Calculated properties

Within r2SCAN+rVV10, one H2 molecule in GeSe glass (at one cell's bottleneck, in a ring of 9 Ge and 4 Se atoms, centred 1.87 Å from the nearest atom of the undisturbed glass, closest contact H to Se 2.27 Å) (remark: a learned potential made the glass) is found to have a site-to-site jump distance across the barrier of 3.9 Å, a maximum displacement of any glass atom between the initial and final states of the hop of 0.6 Å, a diffusion barrier of that individual hop from its less stable site, with coarser settings of 0.16 eV and a barrier height of that single hop above the lower of its two minima, at coarser numerical settings of 0.47 eV.

One H2O molecule in Hf2Si2O5N2 glass (at one cell's bottleneck, in a ring of 3 Hf, 2 Si, 1 N and 4 O atoms, centred 1.84 Å from the nearest atom of the undisturbed glass, closest contact H to O 1.45 Å) was studied in r2SCAN+rVV10 (remark: a learned potential made the glass; for the intact gas, which may also react with the glass), where its site-to-site jump distance across the barrier equals 3.4 Å, its maximum displacement of any glass atom between the initial and final states of the hop equals 0.7 Å, its diffusion barrier of that individual hop from its less stable site, with coarser settings equals 1.01 eV and its barrier height of that single hop above the lower of its two minima, at coarser numerical settings equals 1.36 eV.

One Xe atom in FSG (SiOF) with 7 at.% F (modeled as Si36F8O68) (at one cell's bottleneck, in a ring of 10 Si and 10 O atoms, centred 1.55 Å from the nearest atom of the undisturbed glass, closest contact Xe to F 2.80 Å) was studied in r2SCAN+rVV10 (remark: the glass is a bond-switching model), where its site-to-site jump distance across the barrier equals 2.6 Å, its maximum displacement of any glass atom between the initial and final states of the hop equals 1.7 Å, its diffusion barrier of that individual hop from its less stable site, with coarser settings equals 0.31 eV and its barrier height of that single hop above the lower of its two minima, at coarser numerical settings equals 0.53 eV.

Within r2SCAN+rVV10, one HCl molecule in TiSi2O6 glass (at one cell's bottleneck, in a ring of 1 Ti, 7 Si and 8 O atoms, centred 1.76 Å from the nearest atom of the undisturbed glass, closest contact H to O 1.69 Å) (remark: a learned potential made the glass; bonds of the glass change; for the intact gas, which may also react with the glass; counted from a lower form of the glass) is found to have a site-to-site jump distance across the barrier of 4.2 Å, a maximum displacement of any glass atom between the initial and final states of the hop of 0.8 Å, a diffusion barrier of that individual hop from its less stable site, with coarser settings of 1.28 eV and a barrier height of that single hop above the lower of its two minima, at coarser numerical settings of 1.41 eV.